chromium vanadium bromide (CrVBr4) (C2/c, No. 15)
functional: r2SCAN+U
maximum on-site magnetic moment: 3.58 μ_B
saturation magnetic polarisation Js: 0.00 T
FM stabilisation energy against the most favourable competing order: -7 meV per magnetic atom

BC2P (I-42d, No. 122)
functional: derived from r2SCAN and from AFQMC on cohesion (with the RPA's size correction)
cohesive energy density (CED) by auxiliary-field QMC: 0.780 eV/Å³

europium monotelluride (P63/mmc, No. 194)
functional: r2SCAN+D3
density ρ: 6.59 g/cm^3
energy relative to competing phases: 71 meV per atom
total DOS at the Fermi energy: 0.12 per eV per atom
measured: EuTe (Fm-3m): density 6.48 g/cm³

iron fluoride (FeF5) (Cmcm, No. 63)
functional: r2SCAN+U
magnetization M: 0.0 Bohr magnetons per atom

LaNiP (P63/mmc)
functional: r²SCAN
G: 52 GPa
E-modulus: 135 GPa

vanadium dibromide (P-3m1, No. 164)
functional: HSE06+D3
computed minimum vertical gap between the valence and conduction bands: 3.99 eV
density ρ: 4.81 g/cm^3
measured: density 4.58 g/cm³ (298 K)

dysprosium tribromide (R-3, No. 148)
functional: PBE
average volume per atom: 41 A^3/atom

intermetallic Nb6AlSn (Pm-3, No. 200)
functional: PBE
bulk modulus B0: 159 GPa

lutetium nickel germanide (LuNiGe2) (Immm, No. 71)
functional: r²SCAN
formation energy per atom: -0.7 eV/atom

Ni3Mn4O8 (R-3m)
functional: r2SCAN+U
maximum on-site magnetic moment: 4.21 μ_B
saturation magnetic polarisation Js: 0.45 T
FM stabilisation energy against the most favourable competing order: -83 meV per magnetic atom

hafnium tungsten carbide (HfWC2) (R-3m, No. 166)
functional: r²SCAN
density ρ: 14.25 g/cm^3
energy relative to competing phases: 129 meV per atom
cohesive energy: 7.89 eV/atom
total DOS at the Fermi energy: 0.26 per eV per atom

Ag2Fe2SeS3 (P21)
functional: r²SCAN
magnetization M: 0.0 Bohr magnetons per atom

CoGe2 (Cmce)
functional: r²SCAN
density ρ: 8.00 g/cm^3
energy relative to competing phases: 60 meV per atom
cohesive energy: 4.17 eV/atom
total DOS at the Fermi energy: 0.33 per eV per atom
measured: CoGe2 (face-centered orthorhombic): density 7.5 g/cm³

Zr3Pt3Sb4 (I-43d)
functional: HSE06
computed minimum vertical gap between the valence and conduction bands: 1.38 eV

VReF6 (R3)
functional: r2SCAN+U
formation energy per atom: -2.6 eV/atom

manganese titanium oxide (MnTiO4) (Pmmm, No. 47)
functional: r2SCAN+U
formation energy per atom: -2.5 eV/atom

MnReF6 (R-3)
functional: r²SCAN
r²SCAN-calculated μ_0M_s: 0.21 T

cesium zinc aluminum fluoride (CsZnAlF6) (Imma, No. 74)
functional: PBE
formation energy per atom: -3.0 eV/atom

Te2Se (C2, No. 5)
functional: r2SCAN+rVV10
density ρ: 5.90 g/cm^3
energy relative to competing phases: -9 meV per atom
cohesive energy: 2.59 eV/atom

CsLiAu2Te2 (Cccm)
functional: r2SCAN with spin-orbit coupling
valence-band-edge spin splitting calculated with r²SCAN: 0.000 meV
αR (VBM, r2SCAN): 0.00 eV Å
r²SCAN spin-splitting energy ΔE at the CBM: 0.000 meV
Rashba coupling strength αR at the bottom of the conduction band in r2SCAN: 0.00 eV Å
valence-band-edge valley splitting calculated with r²SCAN: 0.000 meV

CaC2-type barium dicarbide
functional: HSE06
computed minimum vertical gap between the valence and conduction bands: 3.42 eV

(SCl3)(ICl4) (Cm)
functional: r2SCAN+rVV10
magnetization M: 0.0 Bohr magnetons per atom

TiAs2S5 (C2, No. 5)
functional: vdW-DF-cx
average volume per atom: 21 A^3/atom

Y5Rh4C8Cl2 (Amm2, No. 38)
functional: PBE
density ρ: 5.17 g/cm^3
energy relative to competing phases: 106 meV per atom
cohesive energy: 6.37 eV/atom
total DOS at the Fermi energy: 0.25 per eV per atom

thallium tantalum telluride (Tl3TaTe4) (I-43m, No. 217)
functional: PBE0
formation energy per atom: -0.4 eV/atom

SrAlSiN3 (P21, No. 4)
functional: an optimally tuned hybrid (PBE-based)
SR exact-exchange weight from optimal tuning: 24.9 %
second central moment of the Wannier function used in the tuning procedure: 1.71 Å²

Cs2PdI2Br4 (I4/mmm)
functional: r2SCAN+rVV10
density ρ: 4.99 g/cm^3
energy relative to competing phases: -9 meV per atom
cohesive energy: 2.77 eV/atom

radium titanium technetium oxide (Ra2TiTcO6) (Amm2, No. 38)
functional: r²SCAN
formation energy per atom: -2.8 eV/atom

CoZrAs2O6 (I-42d, No. 122)
functional: r2SCAN+U
formation energy per atom: -2.0 eV/atom

YCu2BS4 (I-42m, No. 121)
functional: HSE06
computed energy band gap: 0.9 eV

lithium cobalt vanadium fluoride (LiCoVF6) (P42nm, No. 102)
functional: r2SCAN+U
formation energy per atom: -2.9 eV/atom

calcium magnesium iridium hydride (CaMgIrH5) (P4/nmm, No. 129)
functional: HSE06
computed minimum vertical gap between the valence and conduction bands: 2.22 eV